Calculated properties

| compound | system | method | remark | common logarithm of the reaction equilibrium constant at 25 °C |
|---|---|---|---|---|
| the aqueous equilibrium [ZrF3(OH)(H2O)4] + HF ⇌ [ZrF4(H2O)4] + H2O | - | r²SCAN-D4/SMD//B3LYP-D4 with 12 explicit outer waters | not checked against measurements, and ωB97M-V/SMD's mean absolute error on binding constants is 1.8 log units | 7.8 |
| the aqueous equilibrium [TiO(OH)4]²⁻ + C2H2O4 ⇌ [TiO(C2O4)(OH)2]²⁻ + 2 H2O | ligand, in any protonation state: oxalate | PBE0-D3(BJ)/SMD//B3LYP-D4 with no outer waters | not checked against measurements, and ωB97M-V/SMD's mean absolute error on binding constants is 8.1 log units | 28.4 |